[r²SCAN] a-InGaZnO₄ (cooling rate 3 K/ps), O atom (bonded to 2 In and 2 Ga; 3.29 Å from the defect) at an O vacancy (charge 0; the missing O was bonded to 1 In, 1 Ga and 1 Zn; nearest metals Ga at 1.5 Å, Zn at 1.8 Å, In at 1.8 Å, In at 3.4 Å and Zn at 3.4 Å) (remark: not checked against measurements; a learned potential made the glass; with the core hole its sign may differ): O 1s binding energy shift without final-state effects, relative to the O average in the defect-free film = -0.04 eV, O 1s binding energy shift without final-state effects, relative to the same atom in the absence of the defect = -0.26 eV
[transition-state theory on optB88-vdW//r2SCAN+rVV10] a-SiO₂ with a surface OH coverage of 4.1 per nm², tetrakis(dimethylamido)hafnium adsorbed on a full inhibitor layer of butylphosphonic acid (bound by BuPO3H2 + OH* → PC4H10O3* + H2O; 3.4 per nm²), less one molecule per cell,, 1.45 nm² cell, gas at 10 Pa (remark: not checked against measurements; one patch of a glass that a learned potential made; the slab has a lower form; with estimated vibrations): log10(equilibrium coverage) of the molecularly adsorbed species at 250 °C, as a fraction of sites and with reactions neglected = -2.3